PBEsol run on Ag7CuAu [Cm] finished: mean atomic volume = 16.1 Å³/atom
r²SCAN run on Nb3VAs4Te4 [C2] finished: mean atomic volume = 21.3 Å³/atom
MACE-MPA-0 (machine-learned potential) run on Cr3Si-type Ta3Pt finished: mean atomic volume = 17.1 Å³/atom
r²SCAN run on SrPb2Te3 [C2/m] finished: mean atomic volume = 36.0 Å³/atom
r2SCAN+D3(BJ)-ATM run on Cu2ZrF8 [I422] finished: mean atomic volume = 12.6 Å³/atom
SevenNet-0 (machine-learned potential) run on TiAuIn [Cmcm] finished: mean atomic volume = 18.5 Å³/atom
PET-OMAD-S (machine-learned potential) run on SrRhZnIn [R3m] finished: mean atomic volume = 23.6 Å³/atom
r²SCAN run on La2YGa6 [R-3m] finished: mean atomic volume = 22.9 Å³/atom
vdW-DF2 run on In2GaAlP2As2 [C2] finished: mean atomic volume = 26.7 Å³/atom
r²SCAN run on La3Rh2Ga3 [P-62m] (remark: doubtful: this method may have relaxed the cell to another structure than the given one) finished: mean atomic volume = 24.8 Å³/atom
PBEsol run on YPdBi2 [P4/nmm] finished: mean atomic volume = 24.4 Å³/atom
r²SCAN run on Ru2PtAg [R3m] finished: mean atomic volume = 14.9 Å³/atom